According to r2SCAN+U, Na2Co(AsO4)(CO3) in P2_1/m has an occupation n_4p per As atom of 1.2, a centroid of the occupied As 4p PDOS (E_VBM = 0) of -4.73 eV, an occupation n_2p per O atom of 4.9 and a centroid of the occupied O 2p PDOS (E_VBM = 0) of -2.78 eV.
According to r2SCAN+rVV10, Rb3HTe in Pm-3m has an occupation n_5p per Te atom of 5.3 and a centroid of the occupied Te 5p PDOS (E_VBM = 0) of -0.43 eV.